DFT results

optB88-vdW//r²SCAN+rVV10 predicts that the reaction Hf(NEtMe)4 → Hf(NEtMe)3* + NEtMe* (Hf(NEtMe)4 = tetrakis(ethylmethylamido)hafnium) at a full inhibitor layer of pyridine (bound by pyridine → pyridine*; 2.5 per nm²) on clean ruthenium (0001) surface (1.57 nm² cell) (remark: not checked against measurements; an unconfirmed saddle; the inhibitors move aside, over an unknown barrier) has an ETS − EIS, with the adsorbed state as initial state (IS) of 1.23 eV.
ωB97M-V//r²SCAN+rVV10 gives the reaction Ge-H* + Si2H6 → Ge-SiH3* + SiH4 on H-passivated Ge(100)-2×1 with each dimer atom bonded to one H (1.28 nm² cell) (remark: r2SCAN+rVV10 missed its lab check on barriers; other bonds change too) an ETS − EIS, with the adsorbed state as initial state (IS) of 2.55 eV and a ΔETS (vs. separated reactants) of 2.04 eV.
ωB97M-V//r²SCAN+rVV10 predicts that the reaction Ru(C5H5)Et(CO)2* + H2 → RuH(C5H5)(CO)2* + C2H6 on amorphous Si3N4 with 4.3 NH2 and 4.3 NH per nm², carrying the product of RuCpEt(CO)2 → RuC9H10O2* (with new covalent bonds) (1.16 nm² cell) (remark: not checked against measurements; a higher saddle may lie on the way; an approximate top, which may be no true saddle; its edge-sharing tetrahedra may be unusually reactive; one patch of a glass that a learned potential made; the adsorbed and transition states count from slightly different forms of the surface; the reference surface relaxed to a lower form; the slab has a lower form) has an ETS − EIS, with the adsorbed state as initial state (IS) of 2.06 eV.
optB88-vdW//r²SCAN+rVV10 gives the reaction RuCp2 → Ru(C5H5)* + C5H5* (RuCp2 = bis(cyclopentadienyl)ruthenium) on disordered RuO2 layer on Ru(0001), with 3.8 OH per nm² (a model of ruthenium's native oxide) (1.57 nm² cell) (remark: r2SCAN+rVV10 missed its lab check on barriers; a lower path may exist; a structure isn't fully relaxed; its electronic state is in doubt; one patch of a glass that a learned potential made; the saddle may be that of another motion) an ETS − EIS, with the adsorbed state as initial state (IS) of 1.47 eV and a ΔETS (vs. separated reactants) of 0.35 eV.
ωB97M-V//r²SCAN+rVV10 predicts that the reaction AlH3(NMe3) → AlH3* + NMe3 (AlH3(NMe3) = trihydrido(trimethylamine)aluminium) on a-SiO2 with an OH site density of 4.1 sites/nm² (1.45 nm² cell) (remark: r2SCAN+rVV10 missed its lab check on barriers; one patch of a glass that a learned potential made; the saddle may be that of another motion; the slab has a lower form) has an ETS − EIS, with the adsorbed state as initial state (IS) of 0.88 eV and a ΔETS (vs. separated reactants) of -0.26 eV.
r²SCAN+rVV10 predicts that the reaction [C6H17N2Si]* + Ru(EtCp)2 → EtCp* + [C6H17N2Si]Ru(EtCp)* (Ru(EtCp)2 = bis(ethylcyclopentadienyl)ruthenium) at a full inhibitor layer of bis(dimethylamino)dimethylsilane (bound by SiMe2(NMe2)2 → SiC6H17N2* + ½ H2; 0.7 per nm²) on clean cobalt (0001) surface (1.47 nm² cell) (remark: not checked against measurements; from a constrained structure, not a true saddle) has an ETS − EIS, with the adsorbed state as initial state (IS) of 2.45 eV.
r²SCAN+rVV10 predicts that the reaction Ru(C5H5)(CO)2* + H2 → RuH(C5H5)(CO)2* + H* (with that H on an atom that held the fragment, and then RuC7H6O2 leaves to the gas) on OH-terminated amorphous Ta2O5 (4.7 OH per nm²) carrying O-Ru(C5H5)(CO)2* formed via O-H* + RuCpEt(CO)2 → O-Ru(C5H5)(CO)2* + C2H6 (1.27 nm² cell) (remark: not checked against measurements; one patch of a glass that a learned potential made; the slab has a lower form) has an ETS − EIS, with the adsorbed state as initial state (IS) of 1.29 eV, a ΔETS (vs. separated reactants) of 1.21 eV, an energy change of reaction from isolated reactants to adsorbed products of -0.53 eV, a ΔE_rxn (separated reactants → separated products) of 0.49 eV and a byproduct desorption energy, E_des of 1.03 eV.
HSE06-D3(BJ)//r²SCAN+rVV10 predicts that the reaction O-H* + MoCl5 → O-MoCl4* + HCl at a full inhibitor layer of benzoic acid (bound by PhCOOH + OH* → C7H5O2* + H2O; 4.5 per nm²) on amorphous Al2O3 with 7.2 OH per nm² (1.11 nm² cell) (remark: not checked against measurements; from a constrained structure, not a true saddle; its electronic state is in doubt; one patch of a glass that a learned potential made; the slab has a lower form) has an ETS − EIS, with the adsorbed state as initial state (IS) of 4.65 eV.
HSE06-D3(BJ)//r²SCAN+rVV10 predicts that the reaction C6H15OSi* + H2O → C6H16OSi + OH* at a full inhibitor layer of butyl(dimethylamino)dimethylsilane (bound by SiMe2(nBu)(NMe2) + H* → SiC6H15* + C2H7N; 2.5 per nm²) on a-HfO2 with an OH site density of 6.7 sites/nm² (1.19 nm² cell) (remark: r2SCAN+rVV10 missed its lab check on layers' densities and losses; crowded by its periodic images; one patch of a glass that a learned potential made) has an ETS − EIS, with the adsorbed state as initial state (IS) of 0.62 eV and a ΔETS (vs. separated reactants) of -0.27 eV.
HSE06-D3(BJ)//r²SCAN+rVV10 predicts that the reaction N-H* + Ru(PhEt)(Et-chd) → N-Ru(Et-chd)(PhEt·H)* (Ru(PhEt)(Et-chd) = (1-ethyl-1,4-cyclohexadiene)(ethylbenzene)ruthenium) on amorphous Si2N2O with 1.7 NH2, 3.4 OH and 3.4 NH per nm² (1.18 nm² cell) (remark: r2SCAN+rVV10 missed its lab check on barriers; a lower path may exist; crowded by its periodic images; its edge-sharing tetrahedra may be unusually reactive; one patch of a glass that a learned potential made; the slab has a lower form) has an ETS − EIS, with the adsorbed state as initial state (IS) of 2.17 eV and a ΔETS (vs. separated reactants) of 1.09 eV.
HSE06-D3(BJ)//r²SCAN+rVV10 gives the reaction Ru(PhEt)(Et-chd) → Ru(PhEt)* + Et-chd (Ru(PhEt)(Et-chd) = (1-ethyl-1,4-cyclohexadiene)(ethylbenzene)ruthenium) on a-InGaZnO4 with an OH site density of 6.9 sites/nm² (1.16 nm² cell) (remark: r2SCAN+rVV10 missed its lab check on barriers; a lower path may exist; crowded by its periodic images; one patch of a glass that a learned potential made; the saddle may be that of another motion; the slab has a lower form) an ETS − EIS, with the adsorbed state as initial state (IS) of 1.68 eV.
optB88-vdW//r²SCAN+rVV10 predicts that the reaction Ru(EtCp)2 → C14H17Ru* + H* (by C-H scission; Ru(EtCp)2 = bis(ethylcyclopentadienyl)ruthenium) on bare Cu(110) (1.08 nm² cell) (remark: r2SCAN+rVV10 missed its lab check on barriers; crowded by its periodic images) has an ETS − EIS, with the adsorbed state as initial state (IS) of 1.00 eV.
RPBE//r²SCAN+rVV10 gives the reaction 4 PC8H18O3* → P2C16H34O5* + PC8H19O3* + PC8H17O3* + H2O* at a full inhibitor layer of octylphosphonic acid (bound by OctPO3H2 → PC8H18O3* + ½ H2; 5.0 per nm²) on clean TiN(100) surface (1.78 nm² cell) (remark: r2SCAN+rVV10 missed its lab check on layers' densities and losses; a higher saddle may lie on the way; other bonds change too; the saddle may be that of another motion) an activation energy Ea of 1.61 eV.
r²SCAN+rVV10 predicts that the reaction Ru(CO)3(dmbd·H)* + H2 → Ru(CO)2(dmbd·H)(H2)* + CO on amorphous WO3 with 4.1 OH per nm² (a model of tungsten's native oxide), carrying the product of O-H* + Ru(dmbd)(CO)3 → O-Ru(CO)3(dmbd·H)* (1.46 nm² cell) (remark: not checked against measurements; one patch of a glass that a learned potential made; the ligand could probably leave far faster unaided; the saddle may be that of another motion) has an ETS − EIS, with the adsorbed state as initial state (IS) of 1.43 eV and a ΔETS (vs. separated reactants) of 1.33 eV.
r²SCAN+rVV10 predicts that the reaction MoOCl3* + H2 → MoHCl3(OH)* on amorphous MoO3 with 4.1 OH per nm² (a model of molybdenum's native oxide), carrying the product of MoOCl4 → MoOCl3* + Cl* (1.46 nm² cell) (remark: not checked against measurements; one patch of a glass that a learned potential made; the precursor's own reaction is doubtful) has an ETS − EIS, with the adsorbed state as initial state (IS) of 2.20 eV, a ΔETS (vs. separated reactants) of 2.18 eV and an energy change of reaction from isolated reactants to adsorbed products of 1.06 eV.
ωB97M-V//r²SCAN+rVV10 predicts that the reaction Ru(acac)(CO)2* + H2 → RuH(CO)2* + Hacac on hydroxylated monoclinic ZrO2(-111), with 4.5 bridging OH per nm², carrying the product of Ru(acac)2(CO)2 → Ru(acac)(CO)2* + acac* (1.33 nm² cell) (remark: not checked against measurements; a higher saddle may lie on the way; the precursor's own reaction is doubtful) has an ETS − EIS, with the adsorbed state as initial state (IS) of 1.43 eV and a ΔETS (vs. separated reactants) of 1.32 eV.
ωB97M-V//r²SCAN+rVV10 gives the reaction Si-H* + Ru(tmm)(CO)3 → Si-Ru(CO)3(tmm·H)* (Ru(tmm)(CO)3 = tricarbonyl(trimethylenemethane)ruthenium) on NH2/H-terminated Si(100)-(2×1) (one of each per dimer, all NH2 on the same side of the dimer row) (1.18 nm² cell) (remark: r2SCAN+rVV10 missed its lab check on barriers; from a constrained structure, not a true saddle) an ETS − EIS, with the adsorbed state as initial state (IS) of 2.17 eV and a ΔETS (vs. separated reactants) of 1.63 eV.
optB88-vdW//r²SCAN+rVV10 predicts that the reaction C2H5O* + H2 → EtOH + H* at a full inhibitor layer of ethanol (bound by EtOH → C2H5O* + H*; 5.1 per nm²) on bare (001) face of TiSi2 in the C54 structure (Strukturbericht notation) (1.57 nm² cell) (remark: r2SCAN+rVV10 missed its lab check on layers' densities and losses; the reference surface relaxed to a lower form; the slab has a lower form; the surface rearranged as it relaxed) has an ETS − EIS, with the adsorbed state as initial state (IS) of 0.94 eV and a ΔETS (vs. separated reactants) of 0.87 eV.
r²SCAN+rVV10 predicts that the reaction Mo(cht)(CO)2* + H2 → Mo(cht)(CO)2(H2) (which leaves the surface) on Cu2O(100) with 5.6 bridging OH per nm² (a model of copper's native oxide), carrying the product of Mo(cht)(CO)3 → Mo(cht)(CO)2* + CO (1.43 nm² cell) (remark: not checked against measurements; the reference surface relaxed to a lower form) has an ETS − EIS, with the adsorbed state as initial state (IS) of 0.88 eV, a ΔETS (vs. separated reactants) of 0.78 eV, an energy change of reaction from isolated reactants to adsorbed products of 0.33 eV, a ΔE_rxn (separated reactants → separated products) of 1.12 eV and a byproduct desorption energy, E_des of 0.79 eV.
RPBE//r²SCAN+rVV10 gives the reaction HfCp(NMe2)3 → Hf(C5H5)(NMe2)2* + NMe2* (HfCp(NMe2)3 = (cyclopentadienyl)tris(dimethylamido)hafnium) on bare NiAl(110) (0.92 nm² cell) (remark: r2SCAN+rVV10 missed its lab check on barriers; crowded by its periodic images; the saddle may be that of another motion) an ETS − EIS, with the adsorbed state as initial state (IS) of 0.63 eV and a ΔETS (vs. separated reactants) of 2.01 eV.
ωB97M-V//r²SCAN+rVV10 predicts that the reaction Ge-H* + B2H6 → Ge-B2H5* + H2 on Si0.5Ge0.5(100)-2×1 surface with one hydrogen atom bonded to each end of every dimer (1.22 nm² cell) (remark: r2SCAN+rVV10 missed its lab check on barriers; one random arrangement of the alloy; other bonds change too) has an ETS − EIS, with the adsorbed state as initial state (IS) of 1.46 eV and a ΔETS (vs. separated reactants) of 1.19 eV.
HSE06-D3(BJ)//r²SCAN+rVV10 gives the reaction C4H9S* → C4H8 + SH* at a full inhibitor layer of butanethiol (bound by BuSH + OH* → C4H9S* + H2O; 5.7 per nm²) on model of the native oxide film on cobalt, wurtzite CoO(0001) with bridging OH at a surface density of 5.7 nm⁻² (1.40 nm² cell) (remark: r2SCAN+rVV10 missed its lab check on layers' densities and losses; a lower path may exist; a structure isn't fully relaxed) an activation energy Ea of 2.55 eV.
optB88-vdW//r²SCAN+rVV10 gives the reaction C9H13O3Si* + H2 → SiPh(OMe)3 + H* at a full inhibitor layer of trimethoxy(phenyl)silane (bound by SiPh(OMe)3 → SiC9H13O3* + ½ H2; 1.3 per nm²) on bare W(110) (1.48 nm² cell) (remark: r2SCAN+rVV10 missed its lab check on layers' densities and losses; some of the layer's molecules broke further as it was packed) an ETS − EIS, with the adsorbed state as initial state (IS) of 0.54 eV, a ΔETS (vs. separated reactants) of 0.42 eV, an energy change of reaction from isolated reactants to adsorbed products of -1.24 eV, a ΔE_rxn (separated reactants → separated products) of 2.09 eV and a byproduct desorption energy, E_des of 3.34 eV.
rev-vdW-DF2//r²SCAN+rVV10 predicts that the reaction pyridine → C5H4N* + H* (by C-H scission, on the surface's metal atoms) on pristine cubic TaN(100), distorted (1.54 nm² cell) (remark: r2SCAN+rVV10 missed its lab check on barriers; a structure isn't fully relaxed; its electronic state is in doubt; the ideal slab's distortion is peculiar to this cell) has an ETS − EIS, with the adsorbed state as initial state (IS) of 1.28 eV and a ΔETS (vs. separated reactants) of -0.95 eV.
HSE06-D3(BJ)//r²SCAN+rVV10 predicts that the reaction Ru(cymene)(chd·H)* + H2 → Ru(chd·H)(H2)* + cymene (with the co-reactant's H-H bond parted) on amorphous TiO2 with 4.1 OH per nm², carrying the product of O-H* + Ru(cymene)(chd) → O-Ru(cymene)(chd·H)* (1.46 nm² cell) (remark: not checked against measurements; a lower path may exist; an approximate top, which may be no true saddle; one patch of a glass that a learned potential made) has an ETS − EIS, with the adsorbed state as initial state (IS) of 1.71 eV and a ΔETS (vs. separated reactants) of 1.60 eV.